DFT results

GaZnFe4 (C2/m), (010) slab, 6.0 Å film by optB88-vdW (remark: doubtful: it includes the strain energy of another functional's geometry) -> specific surface energy 2.4 J m⁻²
Rh6Ca2B (Fm-3m), (111) slab, 9.3 Å film by GGA-PBEsol -> specific surface energy 1.7 J m⁻²
Sc2SbS (R3m), (11-20) slab, 7.4 Å film by DFT-LDA (remark: doubtful: it includes the strain energy of another functional's geometry) -> specific surface energy 1.2 J m⁻²
Sr2MgNiIn6 (P-3m1), (10-10) surface, 6.0 Å film by GGA-PBEsol -> specific surface energy 0.7 J m⁻²
SnPbTe2 (R-3m), (11-20) slab, 4.5 Å film by GGA-PBEsol -> specific surface energy 0.3 J m⁻²
InV2 (I4/mmm), (110) slab, 11.2 Å film by r²SCAN -> specific surface energy 2.0 J m⁻²
IrRuBaGe2 (I-4m2), (100) slab, 4.3 Å film by HISS (remark: doubtful: it includes the strain energy of another functional's geometry) -> specific surface energy 1.6 J m⁻²
SnOsNbLi (F-43m), (110) slab, 11.1 Å film by vdW-DF3-opt1 (remark: doubtful: it includes the strain energy of another functional's geometry) -> specific surface energy 2.1 J m⁻²
BeSr3N2O (P4/mmm), (110) slab, 7.9 Å film by BEEF-vdW (remark: doubtful: it includes the strain energy of another functional's geometry) -> specific surface energy 0.6 J m⁻²
Cu5Pt4 (I4/mmm), (001) slab, 7.6 Å film by GGA-PBEsol -> specific surface energy 2.1 J m⁻²
Bi2SSe2 (Pnma), (001) slab, 11.2 Å film by HSE -> specific surface energy 0.2 J m⁻²
In4Ni2MgCa (Amm2), (010) slab, 4.2 Å film by GGA-PBEsol -> specific surface energy 1.0 J m⁻²
monoclinic NaSbS2 (C2/c), (001) surface, 5.7 Å film by r²SCAN -> specific surface energy 0.2 J m⁻²
HfPdAs (P-62m), (10-10) surface, 11.5 Å film by GGA-PBEsol -> specific surface energy 1.7 J m⁻²
Al2GaPdLa (Imm2), (010) slab, 8.7 Å film by HSE (remark: doubtful: it includes the strain energy of another functional's geometry) -> specific surface energy 1.3 J m⁻²
Cu2BaSi (Pmmn), (100) slab, 6.2 Å film by r2SCAN+SOC (remark: doubtful: it includes the strain energy of another functional's geometry) -> specific surface energy 0.9 J m⁻²